Crystal & Symmetry & Method & Mean atomic volume [A^3/atom] \\
\hline
La3TiAl2O9 & P-3m1 & PET-OMat-S (machine-learned potential) & 11 \\